| crystal | system | functional | remark | result |
|---|---|---|---|---|
| hydroxylated (-111) surface of monoclinic ZrO2, with 4.5 bridging OH groups per nm² | reaction O-H* + Ru(PhEt)(Et-chd) → O-Ru(PhEt)(Et-chd·H)* (Ru(PhEt)(Et-chd) = (1-ethyl-1,4-cyclohexadiene)(ethylbenzene)ruthenium), 1.33 nm² supercell | ωB97M-V//r2SCAN+rVV10 | r2SCAN+rVV10 missed its lab check on barriers; a lower path may exist | activation barrier from the adsorbed state 1.45 eV; TS energy relative to separated reactants 0.21 eV |
| amorphous Si:H at 10 at.% H concentration (cell composition H12Si108) | reaction Si-H + H2 → Si-H + H2 of one molecule with one Si-H bond, at one 1.5 Å bond picked for a low product, with the attacked Si bonded to 1 H and 3 Si, and the leaving H to 1 Si | r2SCAN+rVV10 | this method missed its lab check on reaction energies; a learned potential made the glass; some cells of the glass have a lower form; an exchange, so it measures only a rearrangement of the glass; counted from a lower form of the glass | Gibbs energy of reaction ΔrG (25 °C, by-product as a free gas, all partial pressures 1 bar) 0.00 eV; Gibbs energy of reaction ΔrG (400 °C, by-product as a free gas, all partial pressures 1 bar) 0.00 eV; Gibbs energy of reaction ΔrG (900 °C, by-product as a free gas, all partial pressures 1 bar) 0.00 eV |
| a-InGaZnO4 | In atom (bonded to 4 O; 3.37 Å from the defect) at an O vacancy (charge +2; the missing O was bonded to 2 In and 1 Ga; nearest metals Ga at 2.1 Å, In at 2.5 Å, In at 2.5 Å, Ga at 2.6 Å and Ga at 3.3 Å) | HSE06 on r2SCAN geometries | such values missed their lab check, which had only other elements; a learned potential made the glass; the sign means little, as η is near 1 | ¹¹⁵In quadrupole coupling C_Q (eQV_zz/h) 189 MHz |
| Si(001)-(2×1) with spectator H adatoms and a single Ga atom in the closest equivalent top-layer site without a direct bond to the reaction site | reaction Si2H6(g) → SiH3* + SiH3* (dissociative adsorption) at the two atoms of one dimer (bare Si and bare Si), no hydrogen adsorbed on gallium, 2.36 nm^2 supercell | r2SCAN+rVV10 | not checked against measurements | binding energy before reaction (negative if bound) -0.57 eV; reaction energy relative to the separated reactants -2.70 eV |